First-principles data

aluminum nitride (AlN), Ti<sub>Al</sub>–Ge<sub>Al</sub> pair, charge -1, spin 1/2, about Cs symmetry, nucleus: Ti with 4 N at 1.88 to 2.20 Å and 1 Ge at 2.62 Å, part of the defect and with the most spin
functional: DD-PBE0 on HSE06 geometries
remark: transition-metal guests' couplings missed their lab check; much of the isotropic part may be the PAW potential's error; the orbital term is left out, and may be large
isotropic HFCC of titanium-47: 34.4 MHz

anatase titania in I4<sub>1</sub>/amd, N<sub>O</sub>–N<sub>O</sub> pair, charge +1, spin 1/2, about Cs symmetry, nucleus: Ti with 4 O at 1.84 to 1.93 Å and 2 N at 1.90 to 2.23 Å, 2.23 Å from the atom with the most spin
functional: PBEsol on HSE06 geometries
remark: hardly checked against measurements for such a metal; this charge is never the stable one; much of the isotropic part may be the PAW potential's error; the orbital term is left out, and may be large
isotropic HFCC of titanium-47: 2.55 MHz